DFT results

crystal & method & result \\
\hline
trigonal Sb2Te(0001)/orthorhombic Ag2GeS3(010) junction & r2SCAN+rVV10 & shortest distance across 2.59 Å; interface dipole -0.88 eV \\
orthorhombic Cu2GeTe3(010)/tetragonal MgSiAs2(100) junction & r2SCAN+rVV10 & shortest distance across 2.29 Å; interface dipole -0.26 eV \\
orthorhombic Y3Ge5(010)/monoclinic Ta2O5(100) junction & r2SCAN+rVV10 & shortest distance across 2.21 Å; interface dipole -0.98 eV \\
tetragonal MnAl(001)/cubic MgAl2O4(100) junction & r2SCAN+rVV10 & shortest distance across 1.78 Å \\
tetragonal Ta5Si3(211)/rhombohedral MgB9N(10-11) junction & r2SCAN+rVV10 & shortest distance across 2.01 Å; interface dipole 0.20 eV \\
Pmmn Ag3Sn(100) on F-43m AlP(110) & r2SCAN+rVV10 & shortest distance across 2.49 Å; interface dipole -0.33 eV \\
rock-salt GdSb(100)/rhombohedral NaRhO2(10-14) junction & r2SCAN+rVV10 & shortest distance across 2.30 Å; interface dipole 0.48 eV \\
tetragonal Pd4S(100)/M'-GdTaO4(001) junction & r2SCAN+rVV10 & shortest distance across 2.08 Å; interface dipole 0.09 eV \\
anti-ThCr2Si2-type Gd2BiO2(001)/orthorhombic Gd3GaO6(110) junction & r2SCAN+rVV10 & shortest distance across 2.35 Å; interface dipole 2.82 eV \\
Pa-3 CoS2(100) on Fd-3m Ge(100) & r2SCAN+rVV10 & shortest distance across 2.40 Å; interface dipole 0.09 eV \\
trigonal IrGe4(10-10)/orthorhombic SrH2(001) junction & r2SCAN+rVV10 & shortest distance across 1.64 Å; interface dipole 2.39 eV \\
cubic NbO(100)/SiC(110) (F-43m) junction & r2SCAN+rVV10 & shortest distance across 1.77 Å; interface dipole -1.32 eV \\
fcc Pd(100)/cubic ZnSe2(100) junction & r2SCAN+rVV10 & shortest distance across 2.36 Å; interface dipole -0.08 eV \\
trigonal IrGe4(10-11)/cubic GaN(110) junction & r2SCAN+rVV10 & shortest distance across 1.89 Å; interface dipole -0.01 eV \\
β-Mo2N(001)/tetragonal AlInAs2(001) [zincblende (100)] junction & r2SCAN+rVV10 & shortest distance across 2.70 Å; interface dipole -0.60 eV \\
orthorhombic Cu2SnTe3(010)/tetragonal BaHfN2(001) junction & r2SCAN+rVV10 & shortest distance across 2.09 Å; interface dipole 2.80 eV \\
hexagonal Hf(10-11)/monoclinic As2Se3(010) junction & r2SCAN+rVV10 & shortest distance across 2.57 Å; interface dipole -0.70 eV \\
tetragonal SrGa4(112)/hexagonal GdInO3(10-10) junction & r2SCAN+rVV10 & shortest distance across 1.99 Å; interface dipole 0.65 eV \\
orthorhombic PdSi(011)/foordite SnNb2O6(100) junction & r2SCAN+rVV10 & shortest distance across 1.67 Å; interface dipole 1.12 eV \\
delafossite PtCoO2(01-12)/rhombohedral KLuS2(10-14) junction & r2SCAN+rVV10 & shortest distance across 2.16 Å; interface dipole 1.30 eV \\
monoclinic MoO2(10-1)/orthorhombic RuAs2(010) junction & r2SCAN+rVV10 & shortest distance across 1.80 Å; interface dipole 1.39 eV \\
CsCl-type NdCd(110)/rhombohedral BaTiO3(11-20) junction & r2SCAN+rVV10 & shortest distance across 2.38 Å; interface dipole -0.15 eV \\
tetragonal Mo2B(211)/cubic SrZrO3(100) junction & r2SCAN+rVV10 & shortest distance across 2.14 Å; interface dipole 2.07 eV \\
cubic TiIr3(100)/tetragonal HfO2(001) junction & r2SCAN+rVV10 & shortest distance across 1.93 Å; interface dipole 0.72 eV \\
P63/mmc V2AlC(0001) on F-43m AlAs(110) & r2SCAN+rVV10 & shortest distance across 2.36 Å; interface dipole 0.64 eV \\
P63/m Nb3S4(11-20) on I4/mcm CsN3(100) & r2SCAN+rVV10 & shortest distance across 2.16 Å; interface dipole 1.13 eV \\
hexagonal Co(10-11)/wolframite NiWO4(010) junction & r2SCAN+rVV10 & shortest distance across 1.93 Å; interface dipole 0.32 eV \\
orthorhombic Ru4Si3(001)/cubic CeO2(110) junction & r2SCAN+rVV10 & shortest distance across 1.69 Å; interface dipole 1.40 eV \\
1T-PdTe2(0001)/triclinic HfZrO4(101) [baddeleyite (-101)] junction & r2SCAN+rVV10 & shortest distance across 2.21 Å; interface dipole 0.06 eV \\
cubic Ir(100)/rhombohedral MgCN2(01-12) junction & r2SCAN+rVV10 & shortest distance across 2.17 Å; interface dipole 1.98 eV \\
hexagonal Re(0001)/rhombohedral Bi2Se3(0001) junction & r2SCAN+rVV10 & shortest distance across 2.51 Å; interface dipole 0.40 eV \\
rutile IrO2(100)/cubic MgAl2O4(110) junction & r2SCAN+rVV10 & shortest distance across 1.86 Å; interface dipole 0.80 eV \\